Computed values

Compound; Space group; Method; Calculated E_gap [eV]
TiWO4; I-4m2; PBEsol+U; 0.00